Simulation summary

We ran a mean-field microkinetic model on rev-vdW-DF2 (worse than guessing on published processes) on thermal atomic layer deposition of Rh on Rh(211) using [RhCl(CO)<sub>2</sub>]2 and O<sub>3</sub> (doses: 10 Pa for 2 s then 100 Pa for 10 s, with 5 s purges) (remark: this model missed its lab check; every site acts as a step edge in the model; the model has no sink for the precursor's carbon, so any that stays limits growth; no sign that the precursor is stable; saturation is unsure, as dense layers rebuild the surface; the film may be impure; by-products leave only because the model's crowding weakens their binding; near this end, growth that counts as self-limited may still rise with the dose; near this end, growth may be false, as it's under a layer whose volatility is assumed) and found that its atomic layer deposition window, upper temperature (scanned 50–400 °C) is 200 °C.